Simulation summary

Crystal	System	Functional	Remark	Result
the reaction H2* → 2 H* on Rh(111) precovered with 11.9 F per nm²	1.01 nm² cell	optB88-vdW//rev-vdW-DF2	the same calculation in rev-vdW-DF2 missed its lab check on clean surfaces' barriers; the saddle has no imaginary mode on a rigid slab; the saddle is mainly another motion than the bond's breaking	reaction barrier measured from the adsorbed reactant 0.79 eV; E_a,rev (from separately adsorbed products) 0.04 eV; transition-state energy referenced to the vapour-phase reactant 0.52 eV; E_TS(covered) − E_TS(clean), both relative to the gas phase 0.87 eV
the reaction CH3N(CH3)CH2CH2NCH2* → CH3N(CH3)CH2CH2NCH* + H* on Al-terminated Ni2Al3(10-11)	-	optB88-vdW//rev-vdW-DF2	the same calculation in rev-vdW-DF2 missed its lab check	reaction barrier measured from the adsorbed reactant 0.71 eV; transition-state energy referenced to the vapour-phase reactant -2.53 eV